First-principles data

formula  case  theory  remark  thermochemical threshold energy at 0 K [eV]
the gas-phase dissociative electron attachment e⁻ + WCl5(AsH3) → WCl5⁻ + AsH3  -  r²SCAN-D4//ωB97X-D3(BJ)  not checked against measurements  -2.67
reaction CrO2(NH2)2(g) + e⁻ → CrO2(NH2)⁺(g) + NH2(g) + 2e⁻  -  ωB97M-V//ωB97X-D3(BJ)  not checked against measurements; a structure keeps a stray imaginary mode  12.25
Ga(OH) + O⁻ channel of DEA to gaseous GaO(OH)  -  ωB97M-V//ωB97X-D3(BJ)  not checked against measurements  1.56
gas-phase ion-pair formation e⁻ + GaCl2(Me-amd) → GaCl(Me-amd)⁺ + Cl⁻ + e⁻  Me-amd: N,N'-dimethylacetamidinato  B2GP-PLYP-D3(BJ)//ωB97X-D3(BJ)  not checked against measurements  7.00